Simulation summary

With HSE06, we obtain for ReZrSe3Te in P3m1 (at 4 GPa) a density of states within about 0.2 eV of the Fermi energy of 0.374 states/eV per atom. Calculations on Co3Ge in Pm-3m with HSE12s yield a density of states within about 0.2 eV of the Fermi energy of 0.216 states/eV per atom, a spin polarization near the Fermi level of 25.55 % and a maximum local spin moment of 1.812 Bohr magnetons. Calculations on LaZrCo2Sn2 in P-3m1 (on the lattice of LaZrCo2Ge2) with PBEsol yield a density of states within about 0.2 eV of the Fermi energy of 0.564 states/eV per atom. Calculations on Ga2Ir2YMg in P-3m1 with HSE12s yield a density of states within about 0.2 eV of the Fermi energy of 0.163 states/eV per atom.